{"compound": "seifertite (SiO2)", "space_group": "Pbcn", "method": "r²SCAN", "total magnetic moment per atom [μB per atom]": 0.00}
{"compound": "monoclinic CuHg(SeO₃)₂", "space_group": "P2₁/c, monoclinic", "method": "r²SCAN", "total magnetic moment per atom [μB per atom]": 0.00}
{"compound": "monoclinic BaSiBi", "space_group": "C2/m, monoclinic", "method": "r²SCAN", "total magnetic moment per atom [μB per atom]": 0.00}
{"compound": "alpha-arsenic triselenide", "method": "r²SCAN+D4", "total magnetic moment per atom [μB per atom]": 0.00}
{"compound": "Ba2Ni3", "space_group": "P-3m1", "method": "r²SCAN", "remark": "the magnetic order is undecided", "total magnetic moment per atom [μB per atom]": 0.09}
{"compound": "Mg3MnO4", "space_group": "Pm-3m", "method": "r²SCAN+U", "total magnetic moment per atom [μB per atom]": 0.00}
{"compound": "Bi2MnHfS6", "space_group": "P21/c", "method": "r²SCAN+rVV10", "total magnetic moment per atom [μB per atom]": 0.00}
{"compound": "trigonal Ag₂MnSe₃S", "space_group": "P3m1, trigonal", "method": "r²SCAN+rVV10", "total magnetic moment per atom [μB per atom]": 0.00}
{"compound": "orthorhombic Co₂Mn₃O₈", "space_group": "Pmn2₁, orthorhombic", "method": "r²SCAN+U", "total magnetic moment per atom [μB per atom]": 0.23}
{"compound": "orthorhombic Ca₂VO₄", "space_group": "Cmce, orthorhombic", "method": "r²SCAN+U", "remark": "the magnetic order is undecided", "total magnetic moment per atom [μB per atom]": 0.00}
{"compound": "orthorhombic W₂Si", "space_group": "Fddd, orthorhombic", "method": "r²SCAN", "total magnetic moment per atom [μB per atom]": 0.00}
{"compound": "monoclinic PbCu₂O₃", "space_group": "C2/c, monoclinic", "method": "r²SCAN+U", "total magnetic moment per atom [μB per atom]": 0.00}
{"compound": "monoclinic La₂Rh₃C₂", "space_group": "P2₁/c, monoclinic", "method": "r²SCAN", "total magnetic moment per atom [μB per atom]": 0.00}
{"compound": "tetragonal Sc₃HfH₈", "space_group": "I4/mmm, tetragonal", "method": "r²SCAN", "total magnetic moment per atom [μB per atom]": 0.00}
{"compound": "tetragonal In₂TeS₅", "space_group": "I4̄, tetragonal", "method": "r²SCAN+rVV10", "total magnetic moment per atom [μB per atom]": 0.00}
{"compound": "rhombohedral Fe₂Ga₂Te₅", "space_group": "R3̄m, rhombohedral", "method": "r²SCAN", "total magnetic moment per atom [μB per atom]": 0.00}